{"formula": "MoHg7", "sg": "Fm-3m", "xc": "revTPSS", "remark": "doubtful", "density of states within about 0.2 eV of the Fermi energy [states/eV per atom]": 0.266}
{"formula": "TiNbSi2", "sg": "Pmm2", "xc": "GGA-PBEsol", "density of states within about 0.2 eV of the Fermi energy [states/eV per atom]": 0.584}